Calculated properties

When F⁻-induced Si–O bond scission in the SiO2 model cluster Si(OH)3-OSi(OH)3 in water (4 further explicit waters, etchant at 1 mol/L, associative path) is calculated with PBE0-D3(BJ)/SMD//B3LYP-D4 (remark: this method missed its lab check), the reactant-complex free energy at 25 °C, referenced to the free reactants is -18.9 kJ/mol, the G(TS1) − G(separated reactants) for Si–F formation at 25 °C is 21.8 kJ/mol, the Gibbs energy of the addition intermediate at 25 °C measured from the isolated reactants is 3.8 kJ/mol, the ΔG(isolated reactants → transition state 2) for cleavage of the Si–O bond at 25 °C is 44.3 kJ/mol and the G(product complex) − G(separated reactants) at 25 °C is 8.8 kJ/mol. When an In atom (with a share of the trapped electrons; neighbours O at 2.09, 2.13, 2.22 and 2.23 Å; nearest metal In at 2.72 Å; 3.64 Å from the defect) at interstitial H (charge -1; as a hydroxyl; nearest metals Ga at 2.4 Å, Zn at 2.6 Å, In at 2.8 Å, Zn at 3.3 Å and Zn at 3.4 Å) in InGaZnO4 in a low-density amorphous state at 4.75 g/cm³ is calculated with r²SCAN (remark: a learned potential made the glass; metals trap two of the electrons, and in HSE06 such forms are almost never as stable as charge +1; includes a lasting rearrangement of the glass), the additional s electron count in the atom's sphere compared with its defect-free value is 0.08. We ran ωB97M-V/C-PCM//B3LYP-D4 on the aqueous cleavage of the Si-O bond of Si(CH(CH3)2)(OH)2-OSiH3 (a cluster model of a low-k film or a silane's monolayer) by acid hydrolysis with H3O⁺ (3 further explicit waters, etchant at 1 mol/L, associative path) (remark: this method missed its lab check; probably too high, as the hydronium must stay beside the bond) and found that its reactant-complex free energy at 25 °C, referenced to the free reactants is 32.3 kJ/mol, its Gibbs energy of the addition intermediate at 25 °C measured from the isolated reactants is 95.4 kJ/mol and its G(product complex) − G(separated reactants) at 25 °C is 47.0 kJ/mol. When a Ti interstitial defect (Ti_i) in cuprite (dicopper oxide) is calculated with r2SCAN with HSE06 band edges (remark: a lower state may be missing; a charge may not be stable; an unsure finite-size correction; such peaks were too low in GaN), the vertical emission energy for radiative electron capture by the +3 state is 1.29 eV. We ran RPBE on rescaled rev-vdW-DF2 geometries on Ta in place of one Cu atom in the top plane of the Cu(110) surface (remark: the same calculation in rev-vdW-DF2 missed its lab check on pure metals) and found that its Ta-for-Cu substitution energy vs. solid tantalum and copper is 2.24 eV and its segregation energy relative to the equivalent site 3.7 Å below the surface (negative if this site is favored) is 1.06 eV. When atomic Cl adsorbed on Si(111), with one CH3 on each top Si atom (coverage 0.87 per nm²) is calculated with r2SCAN+rVV10 (remark: not checked against measurements; the gap nearly closes, so it's sensitive to the cell and method), the adsorption energy, defined as E(adsorbate/surface) − E(surface) − E(free adsorbate) is -1.05 eV and the E(adsorbate/surface) − E(surface) − ½E(Cl2) is 0.26 eV. We ran HSE on Ti replacing Zr (Ti_Zr) in ordered Hf0.5Zr0.5O2 [Cmmm] (remark: this method missed its lab check on levels) and found that its zero-phonon line for hole capture in charge state -1 is 3.58 eV, its reorganisation energy λ for hole capture by a centre of charge -1 is 1.20 eV, its average phonon energy for hole capture in charge state -1 is 75 meV, its lower bound on the Huang–Rhys factor S for hole capture in charge state -1 is 15.9, its classical energy barrier for hole capture by multiphonon emission at charge -1 is 1.18 eV and its PL peak position for radiative hole capture by the -1 charge state is 2.38 eV. We ran RPBE + Boltzmann transport with electron-phonon scattering on L12 NbRh3 (remark: the same calculation in r2SCAN missed its lab check on Hall coefficients for a constant mean free path) and found that its ordinary R_H at 295 K (low-field limit, negative if electron-like) is 3.75 ×10⁻¹⁰ m³/C and its lattice-scattering-limited Hall mobility at 295 K is 39 cm² V⁻¹ s⁻¹. When the reaction cyclo[C(C(CH2)(CH3))CHCHC(CH2)CHCH]* → cyclo[C(C(CH)(CH3))CHCHC(CH2)CHCH]* + H* on Ru(0001) is calculated with RPBE//rev-vdW-DF2, the transition-state energy relative to the adsorbed reactant is 0.48 eV. We ran transition-state theory on optB88-vdW//r2SCAN+rVV10 on MoF6 adsorbed on bare cubic TaN(100), distorted (1.54 nm² cell, gas at 10 Pa) (remark: not checked against measurements; a structure isn't fully relaxed; its electronic state is in doubt; the ideal slab's distortion is peculiar to this cell) and found that its log10 of the equilibrium site occupancy (fraction of sites) by the intact molecule at 250 °C, neglecting reactions is 0.0. When an In atom (with a share of the trapped electrons; neighbours O at 2.12, 2.12, 2.20 and 2.30 Å; nearest metal In at 2.84 Å; 4.92 Å from the defect) at interstitial H (charge -1; as a hydroxyl; nearest metals In at 2.6 Å, In at 2.7 Å, In at 2.8 Å, In at 2.9 Å and In at 3.1 Å) in In-Ga-O in the amorphous phase (In:Ga at. ratio 3:1) is calculated with r²SCAN (remark: a learned potential made the glass; it may ionize in a larger cell; metals trap two of the electrons, and in HSE06 such forms are almost never as stable as charge +1), the additional s electron count in the atom's sphere compared with its defect-free value is 0.10. We ran RPBE//rev-vdW-DF2 on cyclo[CH(CH2CH3)CH2CH2CH2CH2]* on Ni(111) (remark: the same calculation in rev-vdW-DF2 missed its lab check) and found that its energy of adsorption (negative = exothermic) is 0.43 eV and its E_f (vs. CH4(g), H2(g)) is 6.10 eV. When iron substituting for molybdenum next to one hydrogen adatom in free-standing monolayer 2H-MoS2 is calculated with HSE (remark: may be a broken-symmetry spin state; such sites, shapes and spins missed their lab check), the total magnetic moment (spin only) in charge state +2 is 1 μB and the total magnetic moment (spin only) in charge state 0 is 1 μB. When the gas-phase reaction Al(CH3)ClF → AlF + CH3Cl is calculated with RPBE//PBE0-D3(BJ) (remark: not checked against measurements), the ΔH_rxn at 298 K is 255.7 kJ/mol. When a CoAl(001)/BaTiO3(001)/CoAl(001) capacitor (P4mm film, Co-terminated electrodes) under short-circuit boundary conditions (16 cation planes thick, ending in TiO2 below and BaO above, CsCl-type CoAl strained to fit the film, abrupt single-domain model, polarized away from the top interface) is calculated with PBEsol on r2SCAN+rVV10 geometries (remark: not checked against measurements; sensitive to spin; carriers spilled into the film in r2SCAN+rVV10, so barriers and fields reflect a pinned band edge, not the interface), the normal component of the electric field within the film (negative if directed against the polarisation) is -1.8 MV/cm. When an O atom (bonded to 4 Zn; 3.35 Å from the defect) at an O vacancy holding one H (charge +1; as H on metal; the missing O was bonded to 1 Ga and 3 Zn; nearest metals Zn at 1.8 Å, Zn at 1.9 Å, Zn at 2.3 Å, Ga at 2.8 Å and Zn at 3.3 Å) in amorphous In-Ga-Zn oxide (In:Ga:Zn = 1:3:6) is calculated with r²SCAN (remark: such values missed their lab check; a learned potential made the glass), the C_Q (e²qQ/h) of ¹⁷O is 1.00 MHz and the EFG asymmetry parameter η is 0.17.